First-principles data

Within DFT-PBE, Zn8S6SeTe [Cm] (remark: doubtful: it includes the strain energy of another functional's geometry) is found to have a formation energy of -0.72 eV/atom. Al5P3Sb2 [I-4m2] was studied in DFT-PBEsol, where its formation energy equals -0.32 eV/atom. copper monoxide [P4_2/mmc] was studied in PBE+D3 (remark: doubtful: it includes the strain energy of another functional's geometry), where its formation energy equals -0.53 eV/atom. In experiments on CuO (monoclinic, C2/c), the formation enthalpy is -155.2 kJ/mol (298 K). SnPbSi4C3Ge3 [Cm] was studied in DFT-r2SCAN (remark: doubtful: it includes the strain energy of another functional's geometry), where its formation energy equals 0.57 eV/atom. lithium niobate-type zinc metagermanate was studied in MACE-MPA-0+D3(BJ) (machine-learned potential), where its formation energy equals -1.71 eV/atom. Within PET-MAD-S 1.6 (machine-learned potential), Ta2NbGe6 [C222] is found to have a formation energy of -0.24 eV/atom. WMoSi4 [Cmmm] was studied in optB88-vdW (remark: doubtful: it includes the strain energy of another functional's geometry), where its formation energy equals -0.24 eV/atom. Sc9AlIn2N12 [C2/m] was studied in PET-OMat-S+D3(BJ) (machine-learned potential), where its formation energy equals -1.66 eV/atom.